Calculated properties

According to DFT (PBEsol), Y$_{2}$Sc$_{2}$CSb$_{2}$ (I4/mmm, No. 139) (remark: without LO-TO splitting) has a highest-frequency Γ mode without LO–TO splitting of 505 cm-1.
According to optB88-vdW, WHf$_{3}$Te$_{8}$ (P$\bar{6}$m2, No. 187) (remark: without LO-TO splitting) has a highest-frequency Γ mode without LO–TO splitting of 199 cm-1.
At the HSE12 level, hcp Ni (P6$_{3}$/mmc, No. 194) (+3% shear, axes [1$\bar{1}$00] and [11$\bar{2}$0]) (remark: without LO-TO splitting) shows a highest-frequency Γ mode without LO–TO splitting of 251 cm-1.
At the hybrid DFT (HSE06) level, SrPd$_{2}$SiP (I4mm, No. 107) (in the SrPd$_{2}$GeP lattice) (remark: without LO-TO splitting) shows a highest-frequency Γ mode without LO–TO splitting of 323 cm-1.